Computed values

Q: What does LAK with a full core hole on r²SCAN geometries give for an O atom (of a hydroxyl; neighbours Zn at 2.05 Å (which has 4 O), In at 2.21 Å (6 O), Zn at 2.30 Å (5 O); H at 0.996 Å; 1.0 Å from the defect) at interstitial H (charge +1; as a hydroxyl; nearest metals Zn at 2.4 Å, In at 2.7 Å, In at 2.7 Å, Zn at 2.8 Å and In at 2.9 Å) in amorphous In-Zn oxide (In:Zn = 2:1) (remark: such values missed their lab check; a learned potential made the glass; includes a lasting rearrangement of the glass)?
A: The shift of the onset of the O K-edge absorption (relative to the same atom without the defect) is 1.72 eV and the shift of the centroid of the O K-edge absorption (relative to the same atom without the defect) is 0.76 eV.

Task: estimate the rev-vdW-DF2 result for NH3 adsorbed on Mo(321) precovered with 10.8 F per nm² (1.11 nm² cell).
Answer: net Bader charge on the adsorbate 0.16 e, work function change on adsorption -0.64 eV and highest harmonic wavenumber of the adsorbate 3457 cm-1

Task: estimate the rev-vdW-DF2 result for the reaction SiH3CH3* → SiH2CH3* + H* on Ni-terminated δ-Ni2Si(100) (axes b < a < c) precovered with 5.7 CO per nm² (lateral cell area: 1.05 nm²) (remark: not checked against measurements; the layer rearranges into a higher form than its reference, and a lower one may exist).
Answer: reaction energy (each species adsorbed separately) 0.04 eV

Q: What does RPBE//rev-vdW-DF2 give for the reaction Si2H6* → 2 SiH3* on Si-terminated NiSi2(111) precovered with 5.2 CH2CHCH2 per nm² (1.15 nm² cell) (remark: the surface itself rearranges; the layer has a lower arrangement that the search missed; counts from the reactant's rearranged layer; the search may have missed a lower arrangement of the layer; no saddle, and the path may rise further)?
A: The energy of the proposed path's top above the separately adsorbed products is 1.89 eV.

Q: What does HISS give for a vanadium-for-Ga substitution in gallium antimonide-I (N↑ − N↓ equivalent to 2 μB at q = 0 and 3 μB at q = -1) (remark: from an extrapolated curve; such barriers missed their lab check, and real ones can be far lower)?
A: The classical capture barrier from the configuration-coordinate curves (electron capture at charge 0) is 0.67 eV.

Task: estimate the LAK on r²SCAN geometries result for an O atom (bonded to 2 Ga and 1 Zn; 3.98 Å from the defect) at an O vacancy (charge +2; the missing O was bonded to 2 Ga and 1 Zn; nearest metals Zn at 2.8 Å, Ga at 2.9 Å, Ga at 3.0 Å, Zn at 3.0 Å and Ga at 3.3 Å) in a-Ga-Zn-O (cation ratio Ga:Zn = 1:2) (remark: such values missed their lab check; a learned potential made the glass; includes a lasting rearrangement of the glass).
Answer: quadrupole coupling C_Q of ¹⁷O 5.34 MHz

Q: What does PBEsol on HSE06 geometries give for the Ca_{Al}-Ge_{Al} complex in wurtzite aluminum nitride (space group P6_3mc) (charge -1, spin 1/2, about C1 symmetry, nucleus: Ca with 5 N at 2.19 to 2.96 Å, part of the defect, 3.28 Å from the atom with the most spin) (remark: this charge is never the stable one)?
A: The quadrupole coupling eQVzz/h of ⁴³Ca is -1.23 MHz and the net spin on the atom (in its Voronoi cell) is 0.002 electrons.

Q: What does HSE give for Cr on Si's site in zinc-blende SiGe (space group F-43m) (an ordered alloy, charge -1, spin 3/2, about C3v symmetry, nucleus: Ge with 3 Si at 2.37 to 2.40 Å and 1 Cr at 2.46 Å, 2.46 Å from the atom with the most spin, mean of 3 alike) (remark: may be spin-contaminated)?
A: The net spin on the atom (in its Voronoi cell) is -0.137 electrons, the net s spin on the atom (in its PAW sphere) is -0.027 electrons, the net p spin on the atom (in its PAW sphere) is -0.098 electrons and the net d spin on the atom (in its PAW sphere) is 0.012 electrons.

Q: What does r²SCAN on r²SCAN+rVV10 geometries give for a surface Ti atom (bonded to 4 O, and to 2 N of the adsorbate; 1.4 Å below the adsorbate-free surface's top heavy atom) beside the adsorbed product of the step OH* + N2H4 → NHNH2* + H2O on hydroxylated anatase TiO2(001) surface (4.7 terminal OH/nm²) (areal coverage of 0.78 per square nanometer) (remark: the real surface's full reconstruction is left out; the product may have lower forms)?
A: The Bader charge of Ti (ground state) is 2.19 e and the Bader charge of Ti (with the core hole, counting its charge) is 1.98 e.

Task: estimate the r²SCAN+rVV10 result for an F atom (bonded to Cu of the surface; one of 2 alike) of reacted NF3 (split into NO (with O from the slab, with no bond to the surface) and 3 × F (on Cu)) on bare Cu2O (111) substrate (areal coverage of 0.81 per square nanometer) (remark: another termination may be more stable; the surface is metastable, as it has a lower form; includes a rearrangement of the slab; other products may be lower).
Answer: bond length F-Cu (to the surface) 1.78 Å and height above the adsorbate-free surface's top heavy atom 1.0 Å

Task: estimate the rev-vdW-DF2 result for CHCCHCC_ad on the CoAl(110) facet terminated by both Al and Co and already bearing AlCl at a surface density of 5.5 nm⁻² (lateral cell area: 0.91 nm²) (remark: an adsorbed state may be short-lived).
Answer: shortest bond from adsorbate C to surface Co 1.93 Å, shortest bond from adsorbate C to surface Al 2.07 Å, longest C-C bond length within the adsorbate 1.45 Å and longest C-H bond length within the adsorbate 1.10 Å

Task: estimate the ωB97X-D3(BJ) result for gaseous Nb(O)H(OiPr)2⁻ (doublet, anion of: hydridodiisopropoxooxoniobium).
Answer: largest O-Nb-O angle 119 degrees

Task: estimate the r²SCAN result for an extra Bi atom in porous organosilicate glass (SiCOH) with two methyl groups to three Si (charge -1, mean over cells' lowest sites) (remark: the glass is a bond-switching model).
Answer: Bader charge of Bi -0.14 e and net spin moment 0.0 μB

Task: estimate the r²SCAN ΔSCF on HSE06 geometries result for an Al atom (bonded to 5 O at 1.75 to 2.01 Å; 3.0 Å from the defect's centre; 3.1 Å into the amorphous Al2O3 from the interface) at an O vacancy with added S (charge +6; 0.9 Å into the amorphous Al2O3 from the interface) in a stack of a-Al2O3/a-InGaZn4O7 stack (remark: atoms' shifts narrowly missed their lab check; one small model of the interface; includes a wider rearrangement of the stack; an unsure alignment; atoms move off their sites; the passivant doesn't stay bonded at the defect; the frozen core made Al's shifts 12% off in test molecules).
Answer: core-level Al 2p binding-energy shift (relative to the mean line inside the amorphous Al2O3 without the defect) 1.61 eV

Task: estimate the rev-vdW-DF2 result for the CH4* → CH3* + H* step on Al3Ti(110) with Al termination and 8.6 CH3 per nm² preadsorbed (lateral cell area: 1.4 nm²) (remark: this method missed its lab check on clean surfaces' barriers; the layer has a lower arrangement that the search missed; the surface itself rearranges; counts from the reactant's rearranged layer; the top may be too high, as its layer is in a higher form than the reactant's; the layer is metastable).
Answer: energy of the transition state relative to the gas-phase reactant 2.61 eV and energy of the transition state less that on the clean surface, both relative to the gas 1.07 eV

Q: What does r²SCAN give for a Ga atom (bonded to 4 O at 1.80 to 1.91 Å) (the highest in coupling of 3 such) in a-In-Ga-O (cation ratio In:Ga = 1:2) (sample 7, generated by quenching, no defect introduced) (remark: such values missed their lab check; a learned potential made the glass)?
A: The quadrupole coupling C_Q of ⁷¹Ga is 16.3 MHz and the field-gradient asymmetry η is 0.44.

Task: estimate the PBEsol ΔSCF on r²SCAN geometries result for the F_{O}-Ge_{La} complex in hexagonal lanthanum(III) oxide (charge 0, on the O site with 4 La at 2.37 to 2.45 Å, atom: F with 3 La at 2.46 to 2.50 Å, 3 O at 2.81 to 3.09 Å and 1 Ge at 3.05 Å, part of the defect) (remark: such values missed their lab check, which had only other elements).
Answer: core-level F 1s binding-energy shift (relative to F on O's site at charge +1) -0.55 eV

Q: What does HSE06 ΔSCF on r²SCAN geometries give for the Si_{Hf}-V_{O} complex in hafnium orthosilicate (HfSiO4) (space group I4_1/amd) (charge 0, atom: Si with 5 O at 1.71 to 1.92 Å and 1 Si at 2.54 Å, part of the defect) (remark: such values missed their lab check; the frozen core may make Si's shifts 10 to 20% too large)?
A: The core-level Si 2p binding-energy shift (relative to the perfect crystal) is 2.25 eV.

Q: What does r²SCAN with HSE06 band edges give for the point defect F_{P} in ordered Ga0.75Al0.25P (space group P-43m) (alloy with ordered site occupancies) (remark: a charge may not be stable; a further charge may be stable)?
A: The lowest stable charge is -2 e.

Task: estimate the HSE result for N_O defect near the interface between amorphous HfO2 and the amorphous InGa3Zn2O8 beneath it (mixed Hf/Zn coordination (3 Hf, 1 Zn), 1.9 Å inside a-HfO2 from interface 1) (remark: one site in one model; one charge is only metastable; includes a wider rearrangement of the stack; not converged with the cell's size; this method missed its lab check).
Answer: transition level above valence band of amorphous InGa3Zn2O8 (+4/+3) 3.08 eV, transition level below conduction band of amorphous InGa3Zn2O8 (+4/+3) -0.22 eV, transition level above valence band of amorphous HfO2 (+4/+3) 2.53 eV, transition level below conduction band of amorphous HfO2 (+4/+3) 3.03 eV, transition level above valence band of amorphous InGa3Zn2O8 (+3/+2) 3.36 eV and transition level below conduction band of amorphous InGa3Zn2O8 (+3/+2) -0.50 eV

Task: estimate the HSE result for an Al atom (bonded to 3 O at 1.76 to 1.80 Å and 1 Al at 2.72 Å; 1.6 Å from the defect's centre; 3.1 Å into the amorphous Al2O3 from the interface) at an O vacancy (charge 0; 3.1 Å into the amorphous Al2O3 from the interface) in a stack of a-HfO2/a-Al2O3 stack (remark: one small model of the interface).
Answer: intrinsic-atomic-orbital (IAO) charge of Al (ground state) 1.11 e

Q: What does RPBE//rev-vdW-DF2 give for the reaction cyclo[CH(SiCl)CHCHCHCH]* → cyclo[CH(Si)CHCHCHCH]* + Cl* on Si-terminated HfSi(210) (axes b < c < a)?
A: The activation barrier from the adsorbed reactant is 0.17 eV.

Task: estimate the r²SCAN on r²SCAN+rVV10 geometries result for a slab model of the orthorhombic Pca21 ZrO2 (001) surface (free-standing, 6 cation layers) (polar axis ∥ c, 1×2 cell (53 Å²), per cell: 2 OH⁻ added on the (+) face, as many H⁺ on the (−) face, 2 mid-film Zr replaced by Lu, 1 O vacancy) (remark: not checked against measurements; the doped film is only metastable; includes a rearrangement of a face).
Answer: solution energy (taking up bixbyite Lu2O3 and giving off monoclinic ZrO2) -0.056 eV per Lu

Task: estimate the r²SCAN on r²SCAN+rVV10 geometries result for the adsorbed product of the step TiCl4 → TiCl3* + Cl* on bare Pd(111) (coverage 0.95 per nm²) (remark: the product may have lower forms).
Answer: work function with the adsorbate 5.42 eV

Task: estimate the HSE06 ΔSCF on r²SCAN+rVV10 geometries result for a surface Hf atom (bonded to 5 O and F, and to Cl of the adsorbate; 3.4 Å below the adsorbate-free surface's top heavy atom) beside intact adsorbed SiMe3Cl on a-HfO2 (6.7 F/nm²) (areal coverage of 0.84 per square nanometer) (remark: its lab check passed, but had no case like this; one small patch, and a learned potential made the glass; the surface is metastable, as it has a lower form; less sure for a transition metal in a compound).
Answer: core-level Hf 4f7/2 binding-energy shift (relative to the substrate's own line) 0.71 eV

Task: estimate the HSE06 on r²SCAN geometries result for an O atom (bonded to 1 Ga and 3 Zn; 3.16 Å from the defect) at an O vacancy holding two H (charge 0; as two H on metals; the missing O was bonded to 2 Ga and 1 Zn; nearest metals Ga at 2.0 Å, Zn at 2.0 Å, Ga at 2.3 Å, Ga at 3.2 Å and Ga at 3.2 Å) in a-Ga-Zn-O (cation ratio Ga:Zn = 2:1) (remark: such values missed their lab check; a learned potential made the glass).
Answer: quadrupole coupling C_Q of ¹⁷O 2.78 MHz

Q: What does r²SCAN+rVV10 give for a single Ag adatom on Cu(111) under 3% of biaxial compression (remark: not checked against measurements)?
A: The hopping diffusion barrier in the easiest direction is 0.029 eV.

Task: estimate the RPBE//rev-vdW-DF2 result for the reaction Si3H8* → SiH3SiH2* + SiH3* on Si-terminated NbSi2(10-12) precovered with 7.8 CH3 per nm² (1.53 nm² cell) (remark: the saddle has no imaginary mode on a rigid slab; the surface itself rearranges; the layer rearranges into a higher form than its reference, and a lower one may exist; may include a further rebuilding of the surface; it binds differently on the clean surface; the clean surface's value is doubtful; further bonds break past the saddle).
Answer: energy of the transition state less that on the clean surface, both relative to the gas 2.39 eV

Q: What does rev-vdW-DF2 give for Al(CH3)3Cl adsorbed on Al-terminated Al3Ta(110) precovered with 8.6 C per nm² (1.4 nm² cell) (remark: the surface itself rearranges; the layer rearranges into a lower form than its reference; the layer has a lower arrangement that the search missed; may include a further rebuilding of the surface)?
A: The highest harmonic wavenumber of the adsorbate is 3085 cm-1.

Q: What does PBE0-D4//rev-vdW-DF2 give for the sublimation Al2(CH2SiMe3)4(dmae)2(s) → Al2(CH2SiMe3)4(dmae)2(g) (CH2SiMe3 has SMILES C[Si](C)(C)[CH2-]) (molecular crystal, space group C2/c, 2 formula units per primitive cell, hypothetical packing copied from the In analogue) (remark: the same calculation in rev-vdW-DF2 missed its lab check on differences between like compounds)?
A: The static sublimation energy (no vibrations) is 150.3 kJ/mol, the sublimation enthalpy at 298 K (estimated as the static energy minus 2RT) is 145.4 kJ/mol and the D4 dispersion part of the static sublimation energy is 173.5 kJ/mol.

Q: What does optB86b-vdW on r²SCAN geometries give for Cu migration by the vacancy mechanism in TaN (space group P-62m) (on Ta's site, paired with a vacancy of Ta) (remark: not checked against measurements; activation energies built on it missed their lab check)?
A: The migration barrier (along [001]) is 3.59 eV, the upper bound on the migration barrier (within the (001) plane) is 4.03 eV, the upper bound on the migration barrier (in all three dimensions) is 4.35 eV and the top of the highest hop in which the guest moves (above the lowest guest-vacancy pair) is 0.54 eV.

Q: What does HSE give for Gd on Mo's site in 2H-MoSe2 (space group P63/mmc) (remark: not checked against measurements)?
A: The highest stable charge is 0.00 e.